First-principles data

| Compound | Space group | Functional | Remark | Heat of formation [eV/atom] |
|---|---|---|---|---|
| Ga2GeSe | I-42d, tetragonal | AM05 | - | -0.27 |
| La3Rh4Ga2 | C2/m, monoclinic | SOGGA | doubtful: it includes the strain energy of another functional's geometry | -0.70 |
| Hf2CoSn | P21/m, monoclinic | SevenNet-0 (machine-learned potential) | doubtful: it relaxed to a cell whose proportions differ from the given one's by over 8% | -0.38 |
| Sn3SiAs4S4 | P1 | rev-vdW-DF2 | - | -0.22 |
| AgAuC2N2S2 | Cc | r²SCAN | - | 0.20 |
| AgSn4 | Ccce, orthorhombic | PET-OMAD-S (machine-learned potential) | - | -0.01 |
| Se2F | P1 | r2SCAN+D4 | doubtful: it includes the strain energy of another functional's geometry | -0.67 |
| ordered In0.5Ga0.5Se | P3m1, trigonal | rev-vdW-DF2 | - | -0.50 |
| Cd3InGaO6 | R3m, rhombohedral | MACE-MPA-0+D3(BJ) (machine-learned potential) | - | -1.49 |
| pyrochlore Pb2Ta2O7 | Fd-3m, cubic | MACE-MPA-0+D3(BJ) (machine-learned potential) | - | -2.46 |
| Ta4Ru5Zn | P4/mmm, tetragonal | DFT-LDA | doubtful: it includes the strain energy of another functional's geometry | -0.32 |
| UBiTe | P4/nmm | HSE | doubtful: it includes the strain energy of another functional's geometry | -1.02 |